DFT results

compound	case	method	remark	Fermi level above the 4H-SiC VBM at which charge states -1 and -2 have equal formation energy [eV]	energy of the 4H-SiC CBM above the -1/-2 transition level [eV]	(-1/-2) charge transition level above the a-SiO2 VBM [eV]	E_C − E_t (-1/-2, a-SiO2) [eV]
C-site vacancy close to the SiO2/4H-SiC interface, model 3 with SiO2 on both polar faces	3.2 Å into the 4H-SiC from interface 2, the C face, (000-1), of 4H-SiC against SiO2, at a site bonded to 4 Si	DFT-HSE06	one site in one model; a metastable level; the carrier is trapped on other atoms nearby; involves a charge that breaks a bond of the interface's own; this method missed its lab check	2.50	0.63	5.18	2.29